{"compound": "TaGe", "space_group": "P63/mmc, hexagonal", "method": "PBE", "electronic density of states near the Fermi level (within about 0.2 eV) [states/eV per atom]": 0.816, "average Fermi velocity [10⁵ m/s]": 4.004}
{"compound": "Ag5CuSn2", "space_group": "Pm, monoclinic", "method": "r²SCAN", "electronic density of states near the Fermi level (within about 0.2 eV) [states/eV per atom]": 0.254}
{"compound": "MoWNi", "space_group": "P3m1, trigonal", "method": "r²SCAN", "electronic density of states near the Fermi level (within about 0.2 eV) [states/eV per atom]": 1.052, "average Fermi velocity [10⁵ m/s]": 3.486}
{"compound": "BaCaFeNbO6", "space_group": "F-43m, cubic", "system": "at the lattice parameters of SrCaFeNbO6", "method": "AM05", "electronic density of states near the Fermi level (within about 0.2 eV) [states/eV per atom]": 0.255, "spin polarisation near the Fermi level [%]": 8.38, "maximum local spin moment [μ_B]": 3.759}
{"compound": "PdNiSi4", "space_group": "R-3m, rhombohedral", "method": "r²SCAN", "electronic density of states near the Fermi level (within about 0.2 eV) [states/eV per atom]": 0.314}
{"compound": "Ti2VCN2", "space_group": "P-3m1, trigonal", "system": "-0.8% axial strain in the [0001] direction", "method": "PBE", "remark": "doubtful", "electronic density of states near the Fermi level (within about 0.2 eV) [states/eV per atom]": 0.467, "elastic strain energy [meV/atom]": 0.815, "uniaxial stress (+ tensile, − compressive) [GPa]": -3.375}
{"compound": "ordered Ta0.2Nb0.8P", "space_group": "R-3m, rhombohedral", "method": "PBEsol", "electronic density of states near the Fermi level (within about 0.2 eV) [states/eV per atom]": 0.703}
{"compound": "Ga3AlN2As2", "space_group": "P3m1", "system": "at 10 GPa", "method": "r2SCAN+D3(BJ)", "electronic density of states near the Fermi level (within about 0.2 eV) [states/eV per atom]": 0.111}
{"compound": "CrVS4", "space_group": "P-6m2", "system": "+6.75% shear strain between [11-20] and [0001]", "method": "r²SCAN", "electronic density of states near the Fermi level (within about 0.2 eV) [states/eV per atom]": 0.150, "spin polarisation near the Fermi level [%]": -41.61, "maximum local spin moment [μ_B]": 0.933}
{"compound": "PbCuS2", "space_group": "P4/mmm", "system": "on the lattice of PbCuSe2", "method": "r²SCAN", "electronic density of states near the Fermi level (within about 0.2 eV) [states/eV per atom]": 0.702, "average Fermi velocity [10⁵ m/s]": 4.223}
{"compound": "Ru2Ni2SiGe3", "space_group": "Pm, monoclinic", "system": "at the lattice parameters of Co2Ni2SiGe3", "method": "r²SCAN", "electronic density of states near the Fermi level (within about 0.2 eV) [states/eV per atom]": 0.216}
{"compound": "IrCu3", "space_group": "Cmmm, orthorhombic", "method": "LDA", "electronic density of states near the Fermi level (within about 0.2 eV) [states/eV per atom]": 0.547, "average Fermi velocity [10⁵ m/s]": 5.193}